rev-vdW-DF2 predicts that the band of the Al-O stretch of OH bonded to Al and In (mixed with the symmetric Al-C stretch of CH3 bonded to Al; 2 modes per cell) at the reacting site after the step O-H* + AlMe3 → O-AlMe2* + CH4 on amorphous InGaZnO4 surface with 6.9 OH groups per nm² (1.2 nm² cell) (remark: not checked against measurements; one small patch, and a learned potential made the glass; the product may have lower forms) has an IIR per cell (E ⊥ surface) of 10 km/mol. r2SCAN meta-GGA gives InAlP2 (P-4m2) with Ge on 12.5% of the Al sites (1.4×10²¹ cm⁻³) (ordered alloy, periodic array of neutral dopants, at the undoped r2SCAN lattice, no spin-orbit coupling) (remark: not checked against measurements) a calculated band centre of the majority-spin Ge s impurity band in the band gap above the VBM of 1.57 eV, a calculated E_min − E_VBM of the majority-spin Ge s in-gap band of 1.33 eV, a calculated upper band edge of the in-gap Ge s level (majority spin) above the VB edge of 1.69 eV, an occupancy of the majority-spin Ge s-like gap state of 95 % and a fraction of the majority-spin Ge s in-gap state localized on Ge of 28 %.